Compound; System; Theory; r_B–C (bond formed during the reaction) [Å]; MBO of the B–C bond that forms in the reaction
reactant complex of the gas-phase ligand exchange SiH(CH3)2(N(CH3)2) + BH3 → SiH2(CH3)(N(CH3)2) + BH2CH3; singlet; ωB97X-D3(BJ); 3.30; 0.00